First-principles data

When a (010) slab of BaSr5V2O8(AsO4)2 (P-1) is calculated with band alignment (HSE06, as a correction to r2SCAN) (remark: about 2.4 eV more on a face of like energy), the valence-band discontinuity ΔEv seen by holes from GaN (HSE06 hybrid functional) is -0.68 eV.
We ran band alignment (HSE06, as a correction to r2SCAN) on the (010) surface of Hf2ZrO6 (Pbcn) (against: GaN) (remark: about 0.9 eV less on a face of like energy) and found that its valence-band discontinuity ΔEv seen by holes from GaN (HSE06 hybrid functional) is 1.94 eV.